Simulation summary

rev-vdW-DF2 gives an ordered monolayer of the thiol C10H5F17S (R-SH → RS* + H*, R = 1H,1H,2H,2H-perfluorodecyl, H* on a surface anion) on bare monoclinic ZrO2(001) (1.86 molecules per nm², 1 per cell) (remark: not checked against measurements; the surface may rebuild to a lower form) a SAM formation energy per molecule vs the unfunctionalized surface and gas-phase precursor (negative if exothermic) of -2.26 eV and a monolayer formation energy per unit area from the uncoated surface and the gas (negative if favourable) of -4.2 eV/nm².